Computed values

B for Si in plane 4 (site 3, with 4 Si as neighbours) at a contact of amorphous Ti0.50Si0.50 on Si, sample 6 was studied in HSE06+SOC, where its energy of segregation from the bulk equals -0.53 eV and its electron barrier height shift equals 0.817 eV.